Computed values

crystal	case	functional	remark	energy of the most strongly bound state found (relative to the separated reactants) [eV]	reaction energy (from the most strongly bound state found to the separated products) [eV]
fluorinated α-Al2O3(0001), with 10.2 F per nm²	ligand transfer F* + SiHCl(CH3)2 → Cl* + SiHF(CH3)2, which hands Cl to a top Al atom (originally bonded to 2 O and 2 F), 1.37 nm² cell	r2SCAN+rVV10	not checked against measurements; the starting site has a lower form	-1.31	1.12